First-principles data

Crystal  Space group  Case  Functional  Remark  Result
hexagonal GeO2  -  H in an interstitial position, q = +1, point group C1  RPBE at r²SCAN's lattice  -  bond length r(H–O) in the defect centre 0.998 Å; H···O distance from the defect H atom to the nearest acceptor it points toward 1.999 Å
2H-MoS2  -  H in an interstitial position neighboring an O-for-S substitution, 2H polytype, lattice fixed to experiment, defect charge 0, point group Cs  DFT-HSE06  -  bond length r(H–O) in the defect centre 0.967 Å
cubic Y2O3  Ia-3, #206  O interstitial neighboring H in an interstitial position, q = +1, point group C1  RPBE at r²SCAN's lattice  the structure may be metastable in r2SCAN  bond length r(H–O) in the defect centre 0.996 Å; H···O distance from the defect H atom to the nearest acceptor it points toward 1.869 Å; oxygen–oxygen bond distance in the defect centre 1.492 Å